Calculations on an O atom (bonded to 2 In and 1 Ga at 1.88 to 2.15 Å) in amorphous In-Ga-Zn oxide (In:Ga:Zn = 4:1:1) (defect-free, quenched sample 2) with r2SCAN with semicore states (remark: such values missed their lab check; a learned potential made the glass) yield a quadrupole coupling C_Q of ¹⁷O of 4.89 MHz. Calculations on an O atom (bonded to 3 In and 1 Ga; 3.88 Å from the defect) at an O vacancy holding two H (charge +2; as one H on metal and a hydroxyl; the missing O was bonded to 4 In; nearest metals In at 2.1 Å, In at 2.2 Å, In at 2.3 Å, In at 2.6 Å and In at 3.6 Å) in amorphous In-Ga oxide (In:Ga = 2:1) with HSE06 on r2SCAN geometries (remark: such values missed their lab check; a learned potential made the glass) yield a quadrupole coupling C_Q of ¹⁷O of 1.50 MHz. Calculations on an O atom (bonded to 2 In and 1 Zn at 1.90 to 2.08 Å) in amorphous InGaZnO4 of low density (5.24 g/cm³) (defect-free, quenched sample 8) with DFT (r2SCAN) (remark: such values missed their lab check; a learned potential made the glass) yield a quadrupole coupling C_Q of ¹⁷O of 4.77 MHz and a field-gradient asymmetry η of 0.52. With DFT (r2SCAN), we obtain for an O atom (bonded to 1 In, 2 Ga and 1 Zn; to 2 Ga and 1 Zn without the defect; 3.07 Å from the defect) at an O vacancy (charge +2; the missing O was bonded to 2 In, 1 Ga and 1 Zn; nearest metals Zn at 2.0 Å, In at 2.3 Å, In at 2.4 Å, Ga at 2.5 Å and Ga at 2.7 Å) in non-crystalline In–Ga–Zn oxide with [In]:[Ga]:[Zn] = 4:2:3 (remark: such values missed their lab check; a learned potential made the glass) a quadrupole coupling C_Q of ¹⁷O of 4.71 MHz and a field-gradient asymmetry η of 0.86. Calculations on an O atom (bonded to 2 In and 1 Ga at 1.80 to 2.16 Å) in amorphous InGaO_x (In/Ga = 1/1) (no defects, quench #4) with DFT (r2SCAN) (remark: such values missed their lab check; a learned potential made the glass) yield a quadrupole coupling C_Q of ¹⁷O of 4.50 MHz and a field-gradient asymmetry η of 0.82. With DFT (r2SCAN), we obtain for an O atom (bonded to 1 In and 3 Zn; 3.54 Å from the defect) at an O vacancy (charge +2; the missing O was bonded to 2 In and 1 Zn; nearest metals Zn at 2.1 Å, In at 2.4 Å, In at 2.4 Å, Zn at 3.0 Å and In at 3.3 Å) in non-crystalline In–Ga–Zn oxide with [In]:[Ga]:[Zn] = 5:1:6 (remark: such values missed their lab check; a learned potential made the glass; includes a lasting rearrangement of the glass; the sign means little, as η is near 1) a quadrupole coupling C_Q of ¹⁷O of -2.17 MHz and a field-gradient asymmetry η of 0.92. With HSE06 on r2SCAN geometries, we obtain for an O atom (bonded to 3 In and 1 Ga at 1.93 to 2.35 Å) (the lower in coupling of 2 such) in amorphous In-Ga-Zn oxide (In:Ga:Zn = 3:1:1) (defect-free, quenched sample 2) (remark: such values missed their lab check; a learned potential made the glass) a quadrupole coupling C_Q of ¹⁷O of -3.33 MHz. Calculations on an O atom (bonded to 2 Ga and 1 Zn; 3.32 Å from the defect) at an O vacancy (charge +2; the missing O was bonded to 2 Ga and 2 Zn; nearest metals Zn at 1.6 Å, Zn at 2.1 Å, Ga at 2.4 Å, Ga at 2.9 Å and Zn at 3.1 Å) in amorphous GaZnO_x (Ga/Zn = 1/2) with LAK on r2SCAN geometries (remark: such values missed their lab check; a learned potential made the glass; includes a lasting rearrangement of the glass) yield a quadrupole coupling C_Q of ¹⁷O of 5.38 MHz. Calculations on an O atom (bonded to 4 In; 2.89 Å from the defect) at an O vacancy holding two H (charge 0; as two H on metals; the missing O was bonded to 4 In and 1 Zn; nearest metals Zn at 1.7 Å, In at 2.4 Å, In at 2.6 Å, In at 2.7 Å and In at 2.7 Å) in amorphous InZnO_x (In/Zn = 5/1) with HSE06 on r2SCAN geometries (remark: such values missed their lab check; a learned potential made the glass) yield a quadrupole coupling C_Q of ¹⁷O of 1.87 MHz. With DFT (r2SCAN), we obtain for an O atom (bonded to 2 In and 2 Zn at 1.92 to 2.17 Å) in non-crystalline In–Ga–Zn oxide with [In]:[Ga]:[Zn] = 2:1:1 (no defects, quench #3) (remark: such values missed their lab check; a learned potential made the glass) a quadrupole coupling C_Q of ¹⁷O of 0.74 MHz and a field-gradient asymmetry η of 0.89. With DFT (r2SCAN), we obtain for an O atom (bonded to 1 In and 2 Ga; 2.72 Å from the defect) at interstitial H (charge -1; as H on metal; nearest metals Ga at 1.5 Å, In at 2.3 Å, In at 2.5 Å, In at 3.3 Å and Ga at 3.4 Å) in amorphous InGaO_x (In/Ga = 3/1) (remark: such values missed their lab check; a learned potential made the glass; usually not the lowest form at this charge; includes a lasting rearrangement of the glass) a quadrupole coupling C_Q of ¹⁷O of 5.32 MHz and a field-gradient asymmetry η of 0.14. With DFT (r2SCAN), we obtain for an O atom (bonded to 1 In and 2 Ga at 1.81 to 2.09 Å) in non-crystalline In–Ga–Zn oxide with [In]:[Ga]:[Zn] = 2:3:1 (no defects, quench #2) (remark: such values missed their lab check; a learned potential made the glass) a quadrupole coupling C_Q of ¹⁷O of 6.44 MHz and a field-gradient asymmetry η of 0.27. With HSE06 on r2SCAN geometries, we obtain for an O atom (bonded to 1 In, 2 Ga and 1 Zn; 2.85 Å from the defect) at interstitial H (charge -1; as a hydroxyl; nearest metals Ga at 2.4 Å, Zn at 2.5 Å, Zn at 2.5 Å, In at 2.6 Å and Ga at 2.8 Å) in non-crystalline In–Ga–Zn oxide with [In]:[Ga]:[Zn] = 1:2:1 (remark: such values missed their lab check; a learned potential made the glass; metals trap two of the electrons, and in HSE06 such forms are almost never as stable as charge +1; the sign means little, as η is near 1) a quadrupole coupling C_Q of ¹⁷O of 3.80 MHz. With HSE06 on r2SCAN geometries, we obtain for an O atom (neighbours Ga at 1.89 Å (which has 5 O), Ga at 2.05 Å (5 O), Ga at 2.07 Å (4 O), Ga at 2.16 Å (5 O); 3.45 Å from the defect) at an O vacancy (charge +2; the missing O was bonded to 3 Ga; nearest metals Ga at 2.4 Å, Ga at 2.5 Å, Ga at 2.6 Å, Ga at 3.5 Å and Ga at 3.5 Å) in amorphous-phase Ga2O3 (remark: such values missed their lab check; a learned potential made the glass; includes a lasting rearrangement of the glass) a quadrupole coupling C_Q of ¹⁷O of 3.66 MHz and a field-gradient asymmetry η of 0.87. With LAK on r2SCAN geometries, we obtain for an O atom (bonded to 1 Ga and 3 Zn; 3.80 Å from the defect) at interstitial H (charge +1; as a hydroxyl; nearest metals Zn at 2.4 Å, Zn at 2.5 Å, Zn at 2.6 Å, Zn at 2.8 Å and Zn at 2.9 Å) in non-crystalline In–Ga–Zn oxide with [In]:[Ga]:[Zn] = 1:3:6 (remark: such values missed their lab check; a learned potential made the glass; includes a lasting rearrangement of the glass; the sign means little, as η is near 1) a quadrupole coupling C_Q of ¹⁷O of 1.92 MHz. Calculations on an O atom (bonded to 1 In, 1 Ga and 1 Zn; 2.75 Å from the defect) at interstitial H (charge -1; as a hydroxyl; nearest metals Zn at 2.2 Å, Ga at 2.5 Å, Ga at 2.7 Å, In at 2.8 Å and Ga at 3.0 Å) in amorphous In-Ga-Zn oxide (In:Ga:Zn = 1:3:2) with LAK on r2SCAN geometries (remark: such values missed their lab check; a learned potential made the glass; it may ionize in a larger cell; metals trap two of the electrons, and in HSE06 such forms are almost never as stable as charge +1; includes a lasting rearrangement of the glass) yield a quadrupole coupling C_Q of ¹⁷O of 4.52 MHz. With DFT (r2SCAN), we obtain for an O atom (bonded to 3 In and 1 Zn; 3.15 Å from the defect) at interstitial H (charge +1; as a hydroxyl; nearest metals Zn at 2.3 Å, Zn at 2.4 Å, In at 2.4 Å, Zn at 2.4 Å and In at 2.8 Å) in amorphous InZnO_x (In/Zn = 1/2) (remark: such values missed their lab check; a learned potential made the glass) a quadrupole coupling C_Q of ¹⁷O of -2.23 MHz and a field-gradient asymmetry η of 0.76. Calculations on an O atom (bonded to 3 In and 1 Ga at 2.04 to 2.30 Å) in non-crystalline In–Ga–Zn oxide with [In]:[Ga]:[Zn] = 10:1:1 (no defects, quench #3) with HSE06 on r2SCAN geometries (remark: such values missed their lab check; a learned potential made the glass) yield a quadrupole coupling C_Q of ¹⁷O of 0.57 MHz. With LAK on r2SCAN geometries, we obtain for an O atom (bonded to 2 In and 1 Ga; 3.56 Å from the defect) at an O vacancy (charge +2; the missing O was bonded to 2 In and 2 Ga; nearest metals Ga at 2.0 Å, In at 2.4 Å, In at 3.0 Å, Ga at 3.1 Å and In at 3.3 Å) in amorphous InGaO_x (In/Ga = 1/5) (remark: such values missed their lab check; a learned potential made the glass; includes a lasting rearrangement of the glass) a quadrupole coupling C_Q of ¹⁷O of 5.57 MHz. With DFT (r2SCAN), we obtain for an O atom (bonded to 1 In and 3 Zn at 1.97 to 2.16 Å) in amorphous In-Zn oxide (In:Zn = 1:3) (defect-free, quenched sample 1) (remark: such values missed their lab check; a learned potential made the glass) a quadrupole coupling C_Q of ¹⁷O of 1.40 MHz and a field-gradient asymmetry η of 0.78. With HSE06 on r2SCAN geometries, we obtain for an O atom (bonded to 1 Ga and 2 Zn; 2.92 Å from the defect) at an O vacancy holding one H (charge -1; as H on metal; the missing O was bonded to 4 Zn; nearest metals Zn at 1.4 Å, Zn at 1.6 Å, Zn at 1.8 Å, Zn at 2.2 Å and Zn at 3.6 Å) in amorphous Ga-Zn oxide (Ga:Zn = 1:5) (remark: such values missed their lab check; a learned potential made the glass; metals trap two of the electrons, and in HSE06 such forms are almost never as stable as charge +1; the sign means little, as η is near 1) a quadrupole coupling C_Q of ¹⁷O of -4.95 MHz. Calculations on an O atom (bonded to 4 In at 2.08 to 2.37 Å) in amorphous In2O3 (defect-free, quenched sample 2) with HSE06 on r2SCAN geometries (remark: such values missed their lab check; a learned potential made the glass) yield a quadrupole coupling C_Q of ¹⁷O of -2.93 MHz. Calculations on an O atom (bonded to 3 In and 1 Zn at 1.94 to 2.21 Å) in amorphous InZnO_x (In/Zn = 1/1) (no defects, quench #1) with r2SCAN with semicore states (remark: such values missed their lab check; a learned potential made the glass) yield a quadrupole coupling C_Q of ¹⁷O of 1.47 MHz. With DFT (r2SCAN), we obtain for an O atom (bonded to 2 Ga and 1 Zn; 3.55 Å from the defect) at an O vacancy (charge 0; the missing O was bonded to 1 In and 2 Ga; nearest metals Ga at 1.6 Å, Ga at 1.6 Å, In at 2.7 Å, Ga at 3.2 Å and Zn at 3.3 Å) in non-crystalline In–Ga–Zn oxide with [In]:[Ga]:[Zn] = 2:1:2 (remark: such values missed their lab check; a learned potential made the glass) a quadrupole coupling C_Q of ¹⁷O of 4.54 MHz and a field-gradient asymmetry η of 0.53. With DFT (r2SCAN), we obtain for an O atom (bonded to 2 In and 1 Zn; 3.17 Å from the defect) at interstitial H (charge -1; as H on metal; nearest metals Zn at 1.7 Å, In at 2.0 Å, Zn at 2.7 Å, In at 2.8 Å and In at 3.2 Å) in amorphous InZnO_x (In/Zn = 2/1) (remark: such values missed their lab check; a learned potential made the glass; usually not the lowest form at this charge) a quadrupole coupling C_Q of ¹⁷O of 2.80 MHz and a field-gradient asymmetry η of 0.26. With DFT (r2SCAN), we obtain for an O atom (bonded to 2 Ga and 1 Zn; 3.46 Å from the defect) at interstitial H (charge +1; as a hydroxyl; nearest metals Zn at 2.3 Å, In at 2.5 Å, Zn at 2.6 Å, In at 2.6 Å and In at 2.8 Å) in non-crystalline In–Ga–Zn oxide with [In]:[Ga]:[Zn] = 2:2:1 (remark: such values missed their lab check; a learned potential made the glass) a quadrupole coupling C_Q of ¹⁷O of 5.16 MHz and a field-gradient asymmetry η of 0.63.